{"compound": "PbCu3O6", "space_group": "C2/m", "method": "r²SCAN", "ΔEf [eV atom⁻¹]": -0.63}
{"compound": "CdSbP", "space_group": "I212121", "system": "(110) surface", "method": "HSE06, as a correction to r2SCAN+rVV10", "ionization energy (HSE06) [eV]": 4.19, "hybrid-functional (HSE06) electron affinity at the most stable facet [eV]": 3.70}
{"compound": "Ge2O7Y2", "space_group": "No. 92", "method": "r²SCAN", "net spin moment [μB/atom]": 0.00}
{"compound": "FeRh2Sn", "space_group": "No. 225", "system": "(110) slab", "method": "r²SCAN", "work function Φ [eV]": 4.63}